Simulation summary

(100) HfF4 surface, ligand transfer F* + HCOOH → HCOO* + HF, which hands HCOO to a top Hf atom (originally bonded to 6 F), 1.52 nm² cell by r²SCAN+rVV10 → QTAIM charge of the reacting Hf atom in the transition state 2.92 e, QTAIM charge of the reacting F atom in the transition state -0.74 e, QTAIM charge of the reacting H atom in the transition state 0.74 e